Computed values

## Mn6Pt9Ga4 [#12]
r2SCAN results
formation energy: -0.69 eV per atom

## CoF3 [C2/c], element: Li
r2SCAN+U results
mean voltage of filling it with Li: 4.83 V
capacity on filling it with Li: 112 mAh/g

## TiVF6 [#124]
r2SCAN+rVV10 results
remark: the magnetic order is undecided
largest atomic moment: 1.78 μB
magnetisation: 0.31 T
size of the spin polarisation at Fermi level: 100 %
lead of parallel spins over the best other order: 3 meV per magnetic atom

## CaYF5 [P4/mmm]
r2SCAN results
formation energy: -4.25 eV per atom

## Zr4TiRu6As6 [#229]
PBE results
density: 8.81 g/cm³
cohesive energy: 5.90 eV/atom
states at Fermi level: 1.19 per eV per atom

## Li2AuCl3 [#166]
r2SCAN+rVV10 results
volume: 19.1 Å³ per atom

## tetragonal NiCr2O4
PBE+U results
formation energy: -1.99 eV per atom
experiment: NiCr2O4 (phase not stated): formation enthalpy = -342 kcal/mol (298 K)

## LuHfReNi [#216]
r2SCAN results
density: 14.30 g/cm³
cohesive energy: 5.97 eV/atom
states at Fermi level: 0.30 per eV per atom